Simulation summary

Task: estimate the TASK result for a neutral cesium vacancy defect (VCs) (14-fold site) in Sr2Cs2AsSb in P4mm (cell size N_atoms = 24).
Answer: calculated widest gap near the Fermi level 2.996 eV and calculated gap between filled and empty levels 0.000 eV